Simulation summary

Calculations on monoclinic GaMnSe2Cl (#10) with MS2 (remark: not the ground state) yield a net moment of 1.00 μB/atom.